First-principles data

Crystal & Space group & Case & Theory & Remark & Result \\
\hline
Cl on O's site in amorphous In-Zn oxide (In:Zn = 1:5) & - & at an O site originally bonded to Zn at 1.96 Å, Zn at 1.99 Å, Zn at 2.01 Å, Zn at 2.09 Å, Fermi level at the conduction band minimum, against ½Cl2 and ½O2 & r2SCAN & a learned potential made the glass; not checked against measurements; one site in one model & energy of formation for charge state +1 0.72 eV \\
CoSi & P213 & B20 structure, shear strain on (001) in the [110] direction, with all other stresses relaxed & r2SCAN & - & lowest Γ-point optical mode frequency at a shear strain of 21% (imaginary frequencies given as negative) 3.94 THz \\
gaseous Pd(acac) & - & name: (acetylacetonato)palladium & binary-encounter-Bethe (BEB) theory on G0W0 levels//ωB97X-D3(BJ) & not checked against measurements & peak electron-impact TICS 23.5 Å²; peak position of the electron-impact ionization cross section 78 eV \\
a-GaZnO (Ga:Zn = 1:1) & - & O atom (bonded to 2 Ga and 2 Zn; to 2 Ga and 1 Zn without the defect; 3.94 Å from the defect) at an O vacancy (charge +2; the missing O was bonded to 2 Ga and 1 Zn; nearest metals Zn at 2.0 Å, Ga at 2.2 Å, Ga at 2.9 Å, Zn at 3.3 Å and Ga at 3.5 Å) & r2SCAN & not checked against measurements; a learned potential made the glass; without the cell's charged background, about 0.2 eV higher per unit of positive charge; with the core hole its sign may differ & initial-state contribution to the O 1s binding energy shift from the average over O atoms in the defect-free film 0.10 eV; O 1s binding energy shift in the initial-state approximation, relative to the same atom without the defect 0.10 eV \\
c-BN & - & pair made of a B vacancy and an O-on-N substitution, charge +1, spin 3/2, about C3v symmetry, nucleus: N with 4 B at 1.57 Å, 2.41 Å from the atom with the most spin, mean of 3 alike & HSE06 & a state with opposed spins is lower; not HSE06's ground state & isotropic part of the nitrogen-14 hyperfine tensor 2.82 MHz; dipolar hyperfine coupling T of ¹⁴N (A∥ = A_iso + 2T) 1.24 MHz; quadrupolar coupling constant C_Q for nitrogen-14 0.42 MHz; quadrupole asymmetry parameter 0.09; Voronoi atomic spin population ρ 0.057 electrons; integrated s spin density inside the atomic PAW sphere 0.004 electrons \\
CoAl(110)/FE-ZrO2(001) (Pca2_1)/CoAl(110) junction at zero bias (short circuit) & - & MFM stack with abrupt interfaces, single-domain FE of 8 cation layers, CsCl-type CoAl strained to the FE lattice, P counted from nonpolar cubic fluorite & r2SCAN+rVV10 & this method missed its lab check; the electrode is strained by up to 6.5%; sensitive to spin; includes any change in the interface's bonding & change in electron Schottky barrier height on polarization reversal (P away from minus toward the electrode) -1.12 eV; effective charge-screening length l_eff -0.072 Å \\
HfZrO4 & Pc & pair made of an Y-on-Hf substitution and a Sr-on-Hf substitution, polar orthorhombic phase, Hf and Zr in alternate (001) planes, charge -1, atom: O with 1 O at 1.49 Å, 1 Zr at 2.14 Å, 1 Y at 2.24 Å and 1 Sr at 2.48 Å, 2.2 Å from the defect & r2SCAN & - & net Bader charge on O in the ground state -0.74 e; Bader charge difference Δq of O (defective minus pristine crystal) 0.58 e \\
InGaZnO4 in the amorphous phase & - & In atom (with a share of the trapped electrons; neighbours O at 2.14, 2.18 and 2.33 Å; nearest metal Zn at 2.70 Å; 1.86 Å from the defect) at an O vacancy holding one H (charge -1; as H on metal; the missing O was bonded to 1 In, 1 Ga and 1 Zn; nearest metals Zn at 1.7 Å, In at 1.9 Å, Ga at 2.3 Å, Ga at 2.6 Å and Ga at 3.1 Å) & r2SCAN ΔSCF & not checked against measurements; a learned potential made the glass; it may ionize in a larger cell; metals trap two of the electrons, and in HSE06 such forms are almost never as stable as charge +1; without the cell's charged background, about 0.2 eV higher per unit of positive charge & In 3d core-level binding energy shift relative to the In average in the defect-free film -0.79 eV \\
a-Al2O3 between two TaN(001) contacts & - & O atom (bonded to 2 Al at 1.80 to 1.95 Å and 1 Ta at 2.12 Å; 1.9 Å into the amorphous Al2O3 from the electrode's outer plane) in a stack & LAK ΔSCF on r2SCAN geometries & atoms' shifts narrowly missed their lab check; one small model of the interface; the stack has a lower, rebuilt form; the shift's zero is unsure by a few tenths of an eV & O 1s core-level shift with respect to the mean binding energy in a-Al2O3 3–5.5 Å from the metal -1.17 eV \\
(10-10)-oriented LaCl3 surface & - & reaction La(en)* + 3 Cl* → La vacancy + LaCl3(en)(g) (en = ethylenediamine) at a top La atom (originally bonded to 8 Cl), simulation cell with a 1.96 nm² cross-section parallel to the surface & HSE06-D3(BJ)//r2SCAN+rVV10 & not checked against measurements & etch product desorption energy 4.96 eV \\
B-Nb2O5 & - & K-on-Nb substitution & r2SCAN & - & unpaired-spin count for q = +4 2; unpaired-spin count for q = +3 1; unpaired-spin count for q = 0 0.0; unpaired-spin count for q = -1 1; unpaired-spin count for q = -2 0.0; unpaired-spin count for q = -4 0.0 \\
gas-phase abstraction Ru(chd)(CO)3 + Br → Ru(cyclo[CH2CHCHCHCHCH])(CO)3 + HBr & - & chd: 1,3-cyclohexadiene & r2SCAN-D4//ωB97X-D3(BJ) & the same calculation in ωB97M-V missed its lab check on transition metals' reaction enthalpies & ΔH of reaction at 298 K -19.9 kJ/mol \\